Calculated properties

At the HSE06 hybrid DFT level, Cd-doped, O-deficient tetragonal HfO2 (P42/nmc) with Cd on 3.12% of cation sites and compensating vacancies on 1.56% of O sites (cell and ions relaxed to zero stress, single Hf31CdO63 SQS cell) (remark: not checked against measurements; the tetragonal cell is distorted, and is tetragonal only on average) shows a shortest edge of the pseudocubic cell of 5.071 Å, a middle edge of the pseudocubic cell of 5.086 Å and a longest edge of the pseudocubic cell of 5.204 Å.
At the RPBE//rev-vdW-DF2 level, the reaction cyclo[CH(Si)CHCHCHCH]* → (Cp)* + Si* on Si-terminated NbSi2(10-12) (remark: the barrier may be too low, as DFT didn't follow the whole path) shows an activation barrier from the adsorbed reactant of 1.11 eV.
At the r2SCAN+rVV10//rev-vdW-DF2 level, the reaction Al(C2H5)2* + ScI3* → Al(C2H5)2I* + ScI2* on Al/Sc-terminated Al3Sc(111) (remark: the same calculation in rev-vdW-DF2 missed its lab check; a lower path, on which other bonds change too, may exist) shows an activation barrier from the separately adsorbed reactants of 1.28 eV.
At the PBEsol on rescaled r2SCAN geometries level, a suspended (110)-oriented film, 1.13 nm in thickness, of tetragonal MoSi2 [I4/mmm] (5 atomic layers thick, top surface covered by an ordered hydrogen overlayer at 5.6 atoms nm⁻²) (remark: not checked against measurements) shows an adsorption energy per H atom (against ½ H2, negative if bound, without zero-point energy) of -0.36 eV.